First-principles data

Crystal & Symmetry & Case & Functional & Remark & Vacuum work function [eV] \\
\hline
MnCuGa & P-6m2 & (11-20) surface, 10.2 Å film & DFT-HSE06 & doubtful & 4.52 \\